Simulation summary

Calculations on the recoil ejection of GaCl from the surface of clean GaAs(110) surface after addition of 3.0 Cl/nm² (kick along the outward normal to the group GaCl as a whole with ligands that it shared with its neighbours, which has 3 Ga-As and 1 Cl-Ga bonds to the surface and whose Ga lies 1.91 Å below the highest atom, 1.35 nm² cell at 0 K) with r2SCAN molecular dynamics (remark: not checked against measurements) yield an outward kinetic energy left to the GaCl once it has escaped (estimated after a recoil of 5.882 eV) of 0.08 eV, an outward kinetic energy left to the GaCl once it has escaped (estimated after a recoil of 6.205 eV) of 0.31 eV and an outward kinetic energy left to the GaCl once it has escaped (estimated after a recoil of 7.131 eV) of 1.37 eV.